First-principles data

| formula | symmetry | theory | formation energy [eV/atom] |
|---|---|---|---|
| Sb3Te2S2 | C2/m, #12 | r²SCAN+rVV10 | -0.1 |
| NaSn2As2 | R-3m, #166 | r²SCAN+rVV10 | -0.3 |
| BaMn3O6 | C2/m, #12 | DFT-r2SCAN | -2.3 |
| KBaGdMo3O12 | C2, #5 | r²SCAN+U | -2.6 |
| Cu2MgSiTe4 | I-42m | HSEsol | -0.4 |
| Li2Ti3O6 | Fddd, #70 | DFT-r2SCAN | -3.0 |
| MnPd4Au4 | I4/mmm, #139 | DFT-r2SCAN | -0.2 |
| Ga3O3N | R-3m | DFT-PBEsol | -1.5 |